| Formula | Case | Method | Remark | Result |
|---|---|---|---|---|
| bare Co(0001) | surface Co atom (bonded to 9 Co, and to S of the adsorbate; 0.1 Å above the adsorbate-free surface's top heavy atom; one of 2 alike) beside intact adsorbed BuSH, coverage 1.19 per nm² | r2SCAN ΔSCF on r2SCAN+rVV10 geometries | its lab check passed, but had no case like this; at best metastable, as a reacted form is lower; about the mean of a spin-split line | Co 2p3/2 chemical shift referenced to the substrate's own Co 2p3/2 line -0.10 eV; initial-state term of ΔE<sub>B</sub>(Co 2p3/2) relative to the substrate line -0.19 eV; core-hole screening contribution to the Co 2p3/2 BE shift relative to the substrate signal 0.09 eV |
| (111)-oriented CoSi<sub>2</sub> with a bare surface ending in the atomic planes Si, Co, Si | surface Co atom (bonded to 7 Si, and to Hf of the adsorbate; 0.5 Å below the adsorbate-free surface's top heavy atom) beside intact adsorbed HfI4, 0.91 nm⁻² coverage | RPBE ΔSCF on r2SCAN+rVV10 geometries | its lab check passed, but had no case like this; at best metastable, as a reacted form is lower | Co 2p3/2 chemical shift referenced to the substrate's own Co 2p3/2 line 0.17 eV |